First-principles data

[PBE hop and exchange barriers with kinetic Monte Carlo] Cu/Pd(100) system at a strain of −2%, a growth temperature of 300 K and a deposition flux of 0.02 monolayers/s: fraction of atoms incorporated into the seed layer by exchange = 0.0 %